Simulation summary

Within DFT (PBE), trigonal GaAl2N3 in P3m1 (-2% biaxial strain parallel to (0001)) is found to have a mean atomic volume of 10.7 Å³/atom.
trigonal InAlN2 in P3m1 was studied in r²SCAN+D3(BJ), where its mean atomic volume equals 12.8 Å³/atom.
Within PET-OMAD-S (machine-learned potential), orthorhombic TlGaSeTe in Fmmm (+1.6% strain applied along the [100] axis) is found to have a mean atomic volume of 27.8 Å³/atom.
Within PET-MAD-S 1.6+D3(BJ) (machine-learned potential), rhombohedral MgZnO2 in R3m (under 8 GPa pressure) is found to have a mean atomic volume of 11.1 Å³/atom.